DFT results

Mg15HfBeSi15As24P8 (P1) | r2SCANh | net moment 0.0 μB/atom
NaTi5O4 (sodium titanium oxide) (P63/mmc) | r2SCAN+rVV10 | net moment 0.0 μB/atom
Al6O (P3m1) | r2SCAN+rVV10 | net moment 0.0 μB/atom
LiBe2InTe4 (Pmn21) | DFT-HSE06 | net moment 0.0 μB/atom
Ta8SbSe (P4mm) | DFT-r2SCAN | net moment 0.0 μB/atom
La9O9(O3)(O2)4 (C2/m) | DFT-r2SCAN | net moment 0.0 μB/atom
Cu24Al7Sb (copper aluminum antimonide) (Pm-3m) | DFT (LDA) | net moment 0.0 μB/atom
Sn2GeI6 (Fdd2) | r2SCAN+rVV10 | net moment 0.0 μB/atom
Pb2Be8AlTaO14 (Pmc21) | DFT-r2SCAN | net moment 0.0 μB/atom
dirhodium trioxide (Ia-3) | DFT-r2SCAN | net moment 0.0 μB/atom
KGaO2 (I-42d) | DFT-r2SCAN | net moment 0.0 μB/atom
TiTe4 (titanium telluride) (P4/mcc) | r2SCAN+rVV10 | net moment 0.0 μB/atom
Sc7Te10 (P21/m) | r2SCAN+rVV10 | net moment 0.0 μB/atom
V17Si40 (vanadium silicide) (C2) | DFT-r2SCAN (remark: the magnetic order is undecided) | net moment 0.0 μB/atom
ordered Cd0.4Zn0.6O (Pna21) | DFT-r2SCAN | net moment 0.0 μB/atom
vanadium(III) nitride (P63/mmc) | DFT-r2SCAN | net moment 0.0 μB/atom